formula & symmetry & system & theory & remark & result \\
\hline
ZrHfBr$_{7}$Cl & P1 & - & DFT (r2SCAN) & doubtful: it includes the strain energy of another functional's geometry & formation energy referenced to the P2 phases of HfZrCl$_{8}$ and HfZrBr$_{8}$ 0.361 meV atom⁻¹ \\
Li3SrGaTe4 & P-43m & neutral Te vacancy, 36-atom cell, from the pure elements & PET-OMat-S (machine-learned potential) & - & ΔE$_{f}$ 1.5 eV \\
Au$_{5}$Li$_{2}$ & C2/m & - & DFT (PBE) & doubtful: it includes the strain energy of another functional's geometry & heat of formation -0.3 eV/atom \\
Y$_{2}$C$_{2}$IBr & Cm & isolated sheet, number of layers: 2 & PBE+D3(BJ) & doubtful & work function 4.5 eV \\
tetragonal BaNi2As2 & I4/mmm & (101) surface, 7.7 Å film & DFT (PBE) & doubtful: it includes the strain energy of another functional's geometry & surface formation energy 0.6 J/m^2 \\
ordered GaP$_{0.6}$As$_{0.4}$ & R3m & (11$\bar{2}$0) facet, slab thickness = 5.9 Å & DFT-LDA & doubtful: it includes the strain energy of another functional's geometry & surface formation energy 0.9 J/m^2 \\
NiCoO$_{4}$ & P2/m & isolated sheet, 1-layer-thick film & PBE+D3(BJ) & - & electronic density of states near the Fermi level (within about 0.2 eV) 0.428 states/eV per atom; electron spin polarization in an energy window around E$_{F}$ -96.54 %; largest single-site spin moment (m$_{max}$) 0.733 μB \\
AlGaInN$_{3}$ & Cm & - & PBE+D2 & - & theoretical max. energy gap near E$_{F}$ 1.242 eV; theoretical energy gap between occupied and unoccupied states 1.242 eV \\
AlS & - & Cd substituting for Al in a sheet, 1 in 18 & DFT (r2SCAN) & doubtful & cell spin magnetic moment 1 μB \\
GaBP$_{2}$ & P3m1 & (11$\bar{2}$0) facet, slab thickness = 8.8 Å & WC & - & theoretical band gap 0.6 eV \\
Nb$_{2}$Hf$_{2}$CN$_{3}$ & Pm & bismuth at the niobium position (next to 2 C and 4 N), on 1 of 8 sublattice sites & DFT (PBEsol) & - & ΔE$_{sub}$ 6.6 eV \\
Al$_{2}$Ga$_{2}$InAs$_{5}$ & Cm & - & DFT-LDA & - & heat of formation -0.4 eV/atom \\